Computed values

Calculations on the reaction Mo(OH)* → Mo* + OH* on Si-terminated Mo5Si3(110) with rev-vdW-DF2 (remark: this method puts whole depositions too far uphill) yield a reaction energy (each species adsorbed separately) of 0.68 eV.
With optB88-vdW//r2SCAN+rVV10, we obtain for the reaction Ru(tmm)(CO)3 → Ru(tmm)(CO)2* + CO* (Ru(tmm)(CO)3 = tricarbonyl(trimethylenemethane)ruthenium) at a full inhibitor layer of aniline (bound by aniline → C6H6N* + H*; 2.7 per nm²) on clean NiSi(010) (Pnma setting, b the shortest axis) (simulation cell cross-section 1.13 nm²) (remark: not checked against measurements; the slab has a lower form) a reaction energy (from the separated reactants to the adsorbed products) of 0.32 eV.